Simulation summary

[PBEsol] monoclinic ordered AlP0.4Sb0.2As0.4 (C2, #5): calculated band-gap energy = 1.20 eV
[GFN1-xTB (tight binding)] rhombohedral ordered GaP0.25As0.5Sb0.25 (R3m, #160): lowest q = 0 optical phonon frequency ν_opt (minus sign if imaginary) = 27.43 cm⁻¹
[MEAM (force field)] Mn3Co (Pm-3m): isotropic shear modulus μ (Hill approximation) = 46.95 GPa, Young's modulus E in the Hill approximation = 128.0 GPa, C11 = 193.1 GPa, C12 = 137.2 GPa, C44 = 66.51 GPa, ν_H = 0.363
[HSE06] trigonal AlIn2P3 (P-3m1, #164), -2% (0001) biaxial strain: calculated band-gap energy = 0.00 eV
[PBEsol] Nb2GaC MAX phase (P63/mmc), +1.2% biaxial strain in the (11-20) plane: average volume per atom = 14.4 A^3/atom
[PBEsol] K2NaAg3Sb2 (R-3m) (remark: without LO-TO splitting): ω_max(Γ) = 206 cm⁻¹
[r2SCAN] hexagonal CMoZr2 (P-6m2, #187): calculated density = 7.176 g/cm3, ⟨d_NN⟩ = 2.421 Å, unit-cell parameter a = 3.166 Å, lattice constant c = 15.48 Å, average Mo-site bond length (3 nearest neighbors) = 2.137 Å
[PBEsol] CuAu-I-type MnPt: net magnetic moment μ = 0.00 μB/atom